Task: estimate the r²SCAN result for NaAgH3 (I4/mmm).
Answer: density of states within about 0.2 eV of the Fermi energy 0.098 states/eV per atom

Q: What does DFT-LDA give for WP4 (C2/m, No. 12)?
A: The density of states within about 0.2 eV of the Fermi energy is 0.324 states/eV per atom.

Q: What does vdW-DF2 give for HfTi3Mo2Pt2 (I4mm, No. 107) (-1.2% equibiaxial strain in (110))?
A: The density of states within about 0.2 eV of the Fermi energy is 0.699 states/eV per atom, the energy difference ΔE with respect to the unstrained lattice is 4.152 meV/atom and the average in-plane stress (σ_xx + σ_yy)/2 (tensile > 0) is -2.969 GPa.

Task: estimate the r²SCAN result for Ti2WCu (Fm-3m, No. 225).
Answer: density of states within about 0.2 eV of the Fermi energy 0.740 states/eV per atom, mean carrier speed at the Fermi energy 3.785 10⁵ m/s, orientationally averaged unscreened plasma frequency 4.524 eV and direction-averaged ρλ 9.706 10⁻¹⁶ Ω m²

Q: What does r²SCAN+SOC give for Ba2AlAu (Amm2) (on the lattice of Ba2MgAu)?
A: The density of states within about 0.2 eV of the Fermi energy is 0.801 states/eV per atom and the mean carrier speed at the Fermi energy is 2.644 10⁵ m/s.

Task: estimate the r²SCAN result for ScZrRuFe (F-43m) (-0.75% biaxial strain in the (001) plane).
Answer: density of states within about 0.2 eV of the Fermi energy 0.515 states/eV per atom, mean carrier speed at the Fermi energy 5.420 10⁵ m/s, energy difference ΔE with respect to the unstrained lattice 1.958 meV/atom and average in-plane stress (σ_xx + σ_yy)/2 (tensile > 0) -2.665 GPa

Q: What does HSE give for MoNb3C2N2 (P3m1)?
A: The density of states within about 0.2 eV of the Fermi energy is 0.194 states/eV per atom.

Q: What does GGA-PBEsol give for B2 RhAl (Pm-3m) (+2% uniaxial strain along [110])?
A: The density of states within about 0.2 eV of the Fermi energy is 0.319 states/eV per atom, the mean carrier speed at the Fermi energy is 5.122 10⁵ m/s, the energy difference ΔE with respect to the unstrained lattice is 4.551 meV/atom and the stress along the uniaxial loading direction (positive for tension) is 5.530 GPa.

Q: What does r²SCAN give for Sr2Mg2PdPtSi4 (C222, No. 21) (+2.25% biaxial strain parallel to (100), zero out-of-plane strain)?
A: The density of states within about 0.2 eV of the Fermi energy is 0.317 states/eV per atom, the energy difference ΔE with respect to the unstrained lattice is 12.23 meV/atom and the average in-plane stress (σ_xx + σ_yy)/2 (tensile > 0) is 4.231 GPa.

Task: estimate the SCAN result for TiWSSe3 (P3m1, No. 156).
Answer: density of states within about 0.2 eV of the Fermi energy 0.318 states/eV per atom

Task: estimate the r²SCAN result for Ir5RhSi4 (C2/m, No. 12).
Answer: density of states within about 0.2 eV of the Fermi energy 0.210 states/eV per atom

Q: What does r²SCAN give for TiMoCSi (Pmm2)?
A: The density of states within about 0.2 eV of the Fermi energy is 0.484 states/eV per atom.

Q: What does vdW-DF give for HfTaNbC3 (P3m1) (-1.2% biaxial strain in the (11-20) plane)?
A: The density of states within about 0.2 eV of the Fermi energy is 0.279 states/eV per atom.

Task: estimate the HSE12 result for Rh5Mg (Cmmm, No. 65).
Answer: density of states within about 0.2 eV of the Fermi energy 0.731 states/eV per atom

Q: What does HSE12s+SOC give for HfRu2Si2 (I4/mmm, No. 139)?
A: The density of states within about 0.2 eV of the Fermi energy is 0.243 states/eV per atom.

Q: What does MS0 give for Sr2IrCuC (P4/mmm)?
A: The density of states within about 0.2 eV of the Fermi energy is 0.357 states/eV per atom.

Task: estimate the SCAN+rVV10 result for Ni5SiAs (P4/mmm, No. 123) (uniaxially strained by -1% along [001]).
Answer: density of states within about 0.2 eV of the Fermi energy 0.545 states/eV per atom

Task: estimate the GGA-PBEsol result for Sc2ZrN3 (I4/mmm, No. 139).
Answer: density of states within about 0.2 eV of the Fermi energy 0.176 states/eV per atom

Task: estimate the optB88-vdW result for VPt (P4/mmm) (-2% uniaxial strain along [001]).
Answer: density of states within about 0.2 eV of the Fermi energy 0.767 states/eV per atom, mean carrier speed at the Fermi energy 4.161 10⁵ m/s, energy difference ΔE with respect to the unstrained lattice 6.444 meV/atom and stress along the uniaxial loading direction (positive for tension) -6.736 GPa

Task: estimate the SOGGA result for ordered Sn0.2Ge0.8 (Imma, No. 74) (-1.2% equibiaxial strain in (100)).
Answer: density of states within about 0.2 eV of the Fermi energy 0.055 states/eV per atom

Task: estimate the DFT-LDA result for Ni5SnSb (P4/mmm, No. 123).
Answer: density of states within about 0.2 eV of the Fermi energy 0.498 states/eV per atom

Task: estimate the HSE result for ScZr3 (P-6m2).
Answer: density of states within about 0.2 eV of the Fermi energy 0.756 states/eV per atom, mean carrier speed at the Fermi energy 3.130 10⁵ m/s, Hill-averaged shear modulus G_H 49.53 GPa, aggregate Young's modulus Y (VRH) 124.5 GPa, second-order elastic constant C11 158.9 GPa and second-order elastic constant C12 52.58 GPa

Task: estimate the WC result for InAuSn (F-43m) (on the lattice of InNiSn).
Answer: density of states within about 0.2 eV of the Fermi energy 0.250 states/eV per atom and mean carrier speed at the Fermi energy 11.47 10⁵ m/s

Task: estimate the r²SCAN result for Ba2LaAu (P4/mmm, No. 123).
Answer: density of states within about 0.2 eV of the Fermi energy 1.385 states/eV per atom, mean carrier speed at the Fermi energy 3.025 10⁵ m/s, orientationally averaged unscreened plasma frequency 3.523 eV, ω_p (basal plane) 3.665 eV, bare c-axis plasma frequency ω_p,c 3.220 eV and direction-averaged ρλ 15.12 10⁻¹⁶ Ω m²

Q: What does GGA-PBEsol give for LaTiPt2Zn (I-4m2, No. 119)?
A: The density of states within about 0.2 eV of the Fermi energy is 1.067 states/eV per atom.

Task: estimate the optB88-vdW result for Ti3Mo2Pt (P4/mmm, No. 123).
Answer: density of states within about 0.2 eV of the Fermi energy 1.026 states/eV per atom

Task: estimate the HSE12s result for triiron aluminide (Fm-3m, No. 225) (+2% equibiaxial strain in (001)) (remark: doubtful: the cells may be in different spin or electronic states, so their differences needn't come from the stated change).
Answer: density of states within about 0.2 eV of the Fermi energy 0.435 states/eV per atom, spin polarisation near the Fermi level -50.01 %, max. atomic spin moment m_s 3.304 Bohr magnetons, energy difference ΔE with respect to the unstrained lattice -43.88 meV/atom and average in-plane stress (σ_xx + σ_yy)/2 (tensile > 0) -8.558 GPa
When unstrained Fe3Al (D03, Fm-3m) is measured, the ordered moment is 1.46 μB (for Fe, Fe1 site).

Q: What does SCAN give for YHfAs (P4/nmm, No. 129)?
A: The density of states within about 0.2 eV of the Fermi energy is 0.745 states/eV per atom.

Q: What does DFT-LDA give for HfTiAg (P4/nmm, No. 129)?
A: The density of states within about 0.2 eV of the Fermi energy is 0.518 states/eV per atom.

Q: What does LDA (VWN) give for CaAg5Ga (I-4m2, No. 119)?
A: The density of states within about 0.2 eV of the Fermi energy is 0.358 states/eV per atom.

Q: What does GGA-PBEsol give for Ta2WRu3 (Amm2)?
A: The density of states within about 0.2 eV of the Fermi energy is 0.758 states/eV per atom, the Hill-averaged shear modulus G_H is 88.78 GPa, the aggregate Young's modulus Y (VRH) is 240.8 GPa, the orientationally averaged unscreened plasma frequency is 5.987 eV, the direction-averaged ρλ is 7.511 10⁻¹⁶ Ω m² and the ν_H is 0.356.

Task: estimate the MS-B86bl result for Rh2AuGe (P4/mmm, No. 123).
Answer: density of states within about 0.2 eV of the Fermi energy 0.708 states/eV per atom and mean carrier speed at the Fermi energy 3.024 10⁵ m/s